Calculated properties

binary-encounter-Bethe (BEB) theory on G0W0 levels//ωB97X-D3(BJ) predicts that gaseous SiBr3 (name: tribromosilyl radical) (remark: not checked against measurements) has an incident electron energy at maximum ionization cross section of 60 eV.

binary-encounter-Bethe (BEB) theory on G0W0 levels//ωB97X-D3(BJ) gives gaseous P(OEt)3 (name: triethoxyphosphine) (remark: not checked against measurements) an incident electron energy at maximum ionization cross section of 78 eV.

binary-encounter-Bethe (BEB) theory on G0W0 levels//ωB97X-D3(BJ) gives gaseous Zn(SiCl3)Cl (name: chloro(trichlorosilyl)zinc) (remark: not checked against measurements) an incident electron energy at maximum ionization cross section of 71 eV.

binary-encounter-Bethe (BEB) theory on G0W0 levels//ωB97X-D3(BJ) predicts that gaseous Ga(NH2) (name: amidogallium) (remark: not checked against measurements) has an incident electron energy at maximum ionization cross section of 72 eV.

binary-encounter-Bethe (BEB) theory on G0W0 levels//ωB97X-D3(BJ) gives gaseous Ge(SiH3)2 (name: bis(silyl)germanium) (remark: not checked against measurements) an incident electron energy at maximum ionization cross section of 53 eV.

binary-encounter-Bethe (BEB) theory on G0W0 levels//ωB97X-D3(BJ) gives gaseous GeMe3(NSi2H6) (name: (disilylamino)trimethylgermane) (remark: not checked against measurements) an incident electron energy at maximum ionization cross section of 66 eV.

binary-encounter-Bethe (BEB) theory on G0W0 levels//ωB97X-D3(BJ) gives gaseous NHSiMe3 (name: trimethylsilylaminyl radical) (remark: not checked against measurements) an incident electron energy at maximum ionization cross section of 71 eV.

binary-encounter-Bethe (BEB) theory on G0W0 levels//ωB97X-D3(BJ) gives gaseous SbOCl3 (name: trichlorooxoantimony) (remark: not checked against measurements) an incident electron energy at maximum ionization cross section of 72 eV.

binary-encounter-Bethe (BEB) theory on G0W0 levels//ωB97X-D3(BJ) gives gaseous HCO (name: formyl radical) (remark: not checked against measurements) an incident electron energy at maximum ionization cross section of 90 eV.

binary-encounter-Bethe (BEB) theory on G0W0 levels//ωB97X-D3(BJ) gives gaseous BMe3 (name: trimethylborane) (remark: not checked against measurements) an incident electron energy at maximum ionization cross section of 71 eV.

binary-encounter-Bethe (BEB) theory on G0W0 levels//ωB97X-D3(BJ) gives gaseous SiCl2(NiPr2) (name: dichloro(diisopropylamido)silicon) (remark: not checked against measurements) an incident electron energy at maximum ionization cross section of 70 eV.

binary-encounter-Bethe (BEB) theory on G0W0 levels//ωB97X-D3(BJ) predicts that gaseous PFBr2 (name: dibromofluorophosphine) (remark: not checked against measurements) has an incident electron energy at maximum ionization cross section of 68 eV.

binary-encounter-Bethe (BEB) theory on G0W0 levels//ωB97X-D3(BJ) predicts that gaseous SbH2(SiMe3) (name: dihydrido(trimethylsilyl)antimony) (remark: not checked against measurements) has an incident electron energy at maximum ionization cross section of 62 eV.

binary-encounter-Bethe (BEB) theory on G0W0 levels//ωB97X-D3(BJ) gives gaseous 1-C4F8 (name: octafluoro-1-butene) (remark: not checked against measurements) an incident electron energy at maximum ionization cross section of 116 eV.

binary-encounter-Bethe (BEB) theory on G0W0 levels//ωB97X-D3(BJ) gives gaseous AlMe2Ph (name: dimethyl(phenyl)aluminium) (remark: not checked against measurements) an incident electron energy at maximum ionization cross section of 68 eV.

binary-encounter-Bethe (BEB) theory on G0W0 levels//ωB97X-D3(BJ) gives gaseous In(O)H (name: hydridooxoindium) (remark: not checked against measurements) an incident electron energy at maximum ionization cross section of 81 eV.

binary-encounter-Bethe (BEB) theory on G0W0 levels//ωB97X-D3(BJ) predicts that gaseous SnMe3(OH) (name: hydroxotrimethyltin) (remark: not checked against measurements) has an incident electron energy at maximum ionization cross section of 72 eV.

binary-encounter-Bethe (BEB) theory on G0W0 levels//ωB97X-D3(BJ) gives gaseous AsMe2(NEtMe) (name: (ethylmethylamino)dimethylarsine) (remark: not checked against measurements) an incident electron energy at maximum ionization cross section of 70 eV.

binary-encounter-Bethe (BEB) theory on G0W0 levels//ωB97X-D3(BJ) predicts that gaseous SiH2(NHtBu)2 (name: bis(tert-butylamino)silane (BTBAS)) (remark: not checked against measurements) has an incident electron energy at maximum ionization cross section of 72 eV.

binary-encounter-Bethe (BEB) theory on G0W0 levels//ωB97X-D3(BJ) gives gaseous BaS (name: barium monosulfide) (remark: not checked against measurements; too low, as an outer core shell is left out) an incident electron energy at maximum ionization cross section of 34 eV.

binary-encounter-Bethe (BEB) theory on G0W0 levels//ωB97X-D3(BJ) gives gaseous Sn(OH)(acac) (name: (acetylacetonato)(hydroxo)tin) (remark: not checked against measurements) an incident electron energy at maximum ionization cross section of 78 eV.

binary-encounter-Bethe (BEB) theory on G0W0 levels//ωB97X-D3(BJ) gives gaseous SiF3(StBu) (name: (tert-butanethiolato)trifluorosilane) (remark: not checked against measurements) an incident electron energy at maximum ionization cross section of 82 eV.

binary-encounter-Bethe (BEB) theory on G0W0 levels//ωB97X-D3(BJ) gives gaseous GeFI (name: fluoroiodogermylene) (remark: not checked against measurements) an incident electron energy at maximum ionization cross section of 62 eV.

binary-encounter-Bethe (BEB) theory on G0W0 levels//ωB97X-D3(BJ) predicts that gaseous SiMe3(OPh) (name: trimethyl(phenoxy)silane) (remark: not checked against measurements) has an incident electron energy at maximum ionization cross section of 72 eV.